With r²SCAN, we obtain for an O atom (neighbours Ga at 1.85 Å (which has 3 O), Ga at 1.89 Å (4 O), In at 2.16 Å (5 O); 3.09 Å from the defect) at an O vacancy (charge +1; the missing O was bonded to 1 In, 1 Ga and 2 Zn; nearest metals Ga at 1.9 Å, Zn at 2.2 Å, Zn at 2.3 Å, In at 2.4 Å and Zn at 3.3 Å) in glassy InGaZnO₄ (remark: not checked against measurements; a learned potential made the glass; it may ionize in a larger cell; this form is never the stable one in HSE06) an isotropic ¹⁷O hyperfine constant a_iso of -63.7 MHz, a smallest-magnitude principal value of the ¹⁷O hyperfine tensor of -54.8 MHz, an intermediate-magnitude principal value of the ¹⁷O hyperfine tensor of -54.9 MHz and a ¹⁷O hyperfine tensor eigenvalue of greatest magnitude of -81.5 MHz. Calculations on the reaction Ru(tmm)(CO)3 → Ru(tmm)(CO)2* + CO (Ru(tmm)(CO)3 = tricarbonyl(trimethylenemethane)ruthenium) at a full inhibitor layer of benzoic acid (bound by PhCOOH + OH* → C7H5O2* + H2O; 0.7 per nm²) on model SiOCH: methylated a-SiO₂, 2.8 Si-CH₃ nm⁻², 1.4 OH nm⁻² (1.45 nm² cell, gas at 10 Pa) with transition-state theory on HSE06-D3(BJ)//r2SCAN+rVV10 (remark: not checked against measurements; one patch of a glass that a learned potential made; the slab may have a lower form; with estimated vibrations) yield an Arrhenius activation energy at 250 °C, relative to the adsorbed state of 1.73 eV, a log10 of the surface reaction rate constant relative to the adsorbed state, k in s⁻¹, T = 250 °C of -3.6, a log10 kr (reverse reaction, kr in s⁻¹) at 250 °C of 8.5, an Arrhenius desorption energy E_des of the gaseous product, T = 250 °C of 0.34 eV, a log10(k_des/s⁻¹) of the gaseous product at 250 °C of 10.7 and a log10 of the reactive sticking probability at 250 °C of -15.6.